DFT results

Within PBEsol+SOC, Al2 Co3 Cu1 (space group P4mm) is found to have a total magnetic moment per atom of 0.41 μ_B/atom.
Within DFT-r2SCAN, Nb3 S8 Ti1 (space group R3m) is found to have a total magnetic moment per atom of 0.25 μ_B/atom.
Co2 Ni1 Ru2 (space group P2/m) (-2% equibiaxial strain in (001)) was studied in rev-vdW-DF2, where its total magnetic moment per atom equals 0.71 μ_B/atom.
Within rSCAN, CoNiAl2 (space group P4/mmm) is found to have a total magnetic moment per atom of 0.25 μ_B/atom.